Calculated properties

LiYRhBi (space group F-43m)
functional: HSE06
calculated direct band gap: 0.516 eV

RbCdInBr6 (space group P312), at the lattice parameters of RbCdInCl6
functional: HSE06
calculated direct band gap: 4.041 eV

TiSi3C4 (space group Amm2), +2.25% uniaxial strain along [010]
functional: DD-r2SCANH
calculated direct band gap: 2.459 eV

Ga2Al2P3Sb (space group Amm2)
functional: optB88-vdW
calculated direct band gap: 0.220 eV